First-principles data

At the r²SCAN+rVV10 shifted to the HSE06 gap level, Rb₂Li₂ZrSe₄ (C2/m, no. 12) shows a refractive index n in the crystallographic c direction at λ = 589 nm of 2.61, a real part of the refractive index for E ∥ b at 589 nm of 2.69 and an index of refraction for 589 nm light polarized perpendicular to the bc-plane of 2.74.
According to DFT (r2SCAN), Sc₃Ni₂Au (P4/mmm, no. 123) has an ε_1 at 633 nm of -1.1 and an imaginary part of the dielectric function at 633 nm of 6.4.